First-principles data

- the reaction Rh(C2H4)2(acac)* → Rh(C2H4)2* + acac* on Rh(211) precovered with 1.7 acac per nm², 1.78 nm² cell, acac: acetylacetonate: r2SCAN+rVV10//rev-vdW-DF2 (remark: the same calculation in rev-vdW-DF2 missed its lab check on clean surfaces' barriers; a lower path may have been missed; any barrier to entering the layer is left out; DFT didn't follow the whole path; the slab's lower magnetic state isn't used) TS energy vs. gas-phase reactant -1.33 eV
- carbon vacancy close to the interface between an Al2O3 overlayer and 4H-SiC(0001), 4.0 Å into the 4H-SiC from interface 1, the Si face, (0001), of 4H-SiC against Al2O3, at a site bonded to 4 Si, Fermi level at the VBM of 4H-SiC, against graphite: HISS (remark: one site in one model; not checked against measurements) formation energy of the defect with charge q = +2 1.39 eV, formation energy of the defect with charge q = +1 3.24 eV, formation energy of the defect with charge q = 0 5.19 eV, formation energy of the defect with charge q = -1 8.39 eV, formation energy of the defect with charge q = -2 11.64 eV